DFT results

Within r2SCAN, Y$_{2}$Co$_{2}$Si$_{2}$C (C2/m, #12) is found to have a shear modulus of 84 GPa and a Young's modulus of 206 GPa.

Within r2SCAN, SrGa2O(BO3)2 (Cm) is found to have a density of 3.28 g/cm³, an energy above competing phases of 52 meV/atom and a cohesive energy of 5.80 eV/atom.

HoB (Cmcm) was studied in r2SCAN+rVV10, where its formation energy equals -0.49 eV per atom.

Within r2SCAN, CeCuAsH (P4/nmm, #129) is found to have a formation energy of -0.87 eV per atom.

Within HSE06, Rb$_{2}$Zn$_{5}$As$_{4}$ (Cmcm, #63) is found to have a computed band gap of 1.05 eV.

Within B3LYP, LuGa$_{3}$Al$_{8}$P$_{12}$ (P1, #1) is found to have a computed band gap of 2.99 eV.

Within r2SCAN, Li$_{6}$Al (R-3m, #166) is found to have a density of 0.88 g/cm³, an energy above competing phases of 22 meV/atom, a cohesive energy of 1.92 eV/atom and a states at Fermi level of 0.43 per eV per atom.

Bi$_{2}$Sn$_{3}$Te$_{6}$ (R-3m, #166) was studied in r2SCAN+rVV10, where its shear modulus equals 23 GPa and its Young's modulus equals 58 GPa.

Li$_{4}$Ti$_{2}$V$_{3}$O$_{10}$ (P-1, #2) was studied in r2SCAN+U, where its formation energy equals -2.69 eV per atom.

La$_{3}$Mg$_{4}$Si$_{4}$ (Immm, #71) was studied in r2SCAN, where its mean energy of a set of vacancies equals 1.16 eV.

Na$_{2}$Pb$_{3}$I$_{8}$ (C2/m, #12) was studied in r2SCAN+rVV10, where its density equals 5.25 g/cm³, its energy above competing phases equals 29 meV/atom and its cohesive energy equals 2.72 eV/atom.

The Na interstitial (Na$_{\mathrm{i}}$) in Ti$_{2}$SiC (P6$_{3}$/mmc, #194) was studied in r2SCAN (remark: with one Si atom pushed out of its site, with the framework broken), where its binding energy of one added Na atom equals -3.47 eV.